r2SCAN+rVV10 gives MeSH adsorbed on bare α-Al2O3(0001) (adsorbed without dissociation, 0.73/nm²) a length of the shortest adsorbate-to-surface S-Al bond of 2.40 Å, a largest Δd(S-C) on adsorption of 0.008 Å, a largest Δd(S-H) on adsorption of 0.007 Å and a largest Δd(C-H) on adsorption of 0.001 Å.